First-principles data

Ge2Se3Cl2 (space group Cm)
functional: the Bethe-Salpeter equation (on r2SCAN's bands)
height of the first bright exciton above the lowest singlet: 0.000 meV